monoclinic KOsBr₆ (space group C2/c, no. 15) by r2SCAN+rVV10 => formation energy -0.68 eV per atom
tetragonal NbMn₂Ni₉ (space group P4/mmm, no. 123) by r2SCAN => formation energy -0.21 eV per atom
trigonal KSrCeCl₆ (space group P-31c, no. 163) by r2SCAN+U => formation energy -2.62 eV per atom
orthorhombic HfFeB₄ (space group Pbam, no. 55) by r2SCAN => formation energy -0.61 eV per atom
rhombohedral Th₂IrBr₂ (space group R-3m, no. 166) by r2SCAN+rVV10 => formation energy -1.51 eV per atom
hexagonal Rb₃Bi by r2SCAN+rVV10 => formation energy -0.48 eV per atom
tetragonal Sr₂SnAs₂ (space group P4/mbm, no. 127) by r2SCAN+rVV10 => formation energy -0.95 eV per atom
monoclinic CuZrI₆ (space group C2, no. 5) by r2SCAN+rVV10 => formation energy -0.69 eV per atom